Simulation summary

Calculations on Au2In2SnSb (R3m) with GGA-PBEsol yield a ρ_0λ within the basal plane of 14.07 10⁻¹⁶ Ω m², an out-of-plane (c-axis) ρλ product of 15.28 10⁻¹⁶ Ω m², a Poisson's ratio (Voigt–Reuss–Hill average) of 0.430, a longitudinal wave velocity of the polycrystalline aggregate of 3.037 km/s, a polycrystalline transverse sound velocity of 1.067 km/s and a Debye temperature Θ_D from the average sound velocity of 124.7 K. With HSE12s, we obtain for BaAu2SiSe2Te2 (C2) an incompressibility of 23 GPa. Calculations on Sb4SeTe5 (C2/m) with r²SCAN+D4 yield an average volume per atom of 32.2 Å^3/atom. With vdW-DF-cx, we obtain for ordered Sc0.75Al0.25N (I4/mmm) an average volume per atom of 10.6 Å^3/atom. Calculations on ZrSc (Pmma) (superlattice with 3/3 periodicity) with GGA-PBEsol yield a resistivity ρ at 300 K of 123.8 μΩ-cm. Calculations on Lu2YAlO6 (R-3) with OFR2 yield a formation enthalpy of -3.39 eV atom⁻¹. With r²SCAN+D3(BJ), we obtain for LaAuOSe (P4/nmm) (remark: without LO-TO splitting) a highest phonon wavenumber at q = 0 (without LO–TO splitting) of 428 1/cm. With GGA-PBEsol, we obtain for Sc2NiBi (Amm2) an average volume per atom of 20.5 Å^3/atom. Calculations on LiRhSe2 (R-3m) with r²SCAN (remark: doubtful) yield an electron band mass of 0.61 m0. Calculations on B2 CoGa with DFT-LDA yield a density of states within about 0.2 eV of the Fermi energy of 0.685 states/eV per atom and a mean Fermi speed of 2.771 10⁵ m/s. With evGW@r²SCAN, we obtain for GaAlB2N4 (Pm) a calculated E_g^dir of 6.220 eV. With PET-OMat-S (machine-learned potential), we obtain for HfMnCoGe (F-43m) an incompressibility of 199 GPa. Calculations on ZrGa2 (P6/mmm) (+1.5% shear deformation between [0001] and [11-20]) with MACE-MPA-0 (machine-learned potential) yield a strain energy E_s of 1.305 meV atom⁻¹ and a τ of 1.586 GPa. Calculations on TaPd (P4/nmm) with HSE (remark: doubtful: it includes the strain energy of another functional's geometry) yield a formation enthalpy of -0.49 eV atom⁻¹. Calculations on NbCu (Cmcm) with r²SCAN yield a density of states within about 0.2 eV of the Fermi energy of 0.630 states/eV per atom, a Drude ħω_p (rms average over x, y and z) of 5.520 eV and a product of resistivity and electron mean free path, averaged over directions of 9.101 10⁻¹⁶ Ω m². With TPSS, we obtain for AlB4N5 (I-4m2) ((001)-plane biaxial strain: -0.75%) an average volume per atom of 6.7 Å^3/atom. Calculations on LaCo2PbSi (I4mm) with GGA-PBEsol yield a density of states within about 0.2 eV of the Fermi energy of 0.739 states/eV per atom, a Hill shear modulus of 52.07 GPa, a VRH-averaged elastic modulus E of 133.7 GPa, a C11 of 175.1 GPa, a C12 of 76.87 GPa and a C13 of 82.67 GPa. With HSE, we obtain for MgHg3S2Se2 (R3m) a formation enthalpy of -0.38 eV atom⁻¹. Calculations on Ga5Sb3Te3 (Pmm2) (on the lattice of Al5Sb3Te3) with HSE yield a mean NN distance of 2.630 angstrom and an average distance from the Ga site to its 4 nearest neighbors of 2.658 angstrom. Calculations on MgAg2SnS4 (I-4) with GGA-PBEsol yield an average volume per atom of 23.2 Å^3/atom. With GGA-PBEsol, we obtain for TiGeAs (I4mm) a Debye temperature Θ_D from the average sound velocity of 520.7 K. With HSE06+D3(BJ), we obtain for Ga2Se2S3 (C2/m) an average volume per atom of 21.6 Å^3/atom. With vdW-DF-C09, we obtain for Ba3Mg3Sb2AsH3 (R3) (remark: without LO-TO splitting) a highest phonon wavenumber at q = 0 (without LO–TO splitting) of 961 1/cm. With r²SCAN, we obtain for ordered Mg0.2Zn0.8Se (R3m) a mass density of 4.828 g/cc, a mean NN distance of 2.461 angstrom, a lattice parameter along the a axis of 4.042 angstrom, a lattice parameter c of 49.65 angstrom and an average distance from the Se site to its 4 nearest neighbors of 2.478 angstrom.